First-principles data

| Compound | System | Theory | Remark | Relative activation energy for vacancy hopping vs W (barrier difference less binding) [eV] |
|---|---|---|---|---|
| La on W's site in amorphous WSi2 | mean over sites | RPBE on r2SCAN geometries | not checked against measurements; a learned potential made the glass; some hops differ from the host atom's; only 1 site gave a value; sites were chosen for an easy hop of the host's atom | -2.67 |